| Crystal | Space group | Case | Method | Remark | Surface energy γ [J/m²] |
|---|---|---|---|---|---|
| Cs2CaCl2I2 | I4/mmm | (100) surface, 10.8 Å film | HSE03 | doubtful: it includes the strain energy of another functional's geometry | 0.17 |
| trigonal TiTaC(11-20) | P3m1, #156 | 4.6 Å slab | PET-OMat-S (machine-learned potential) | - | 2.81 |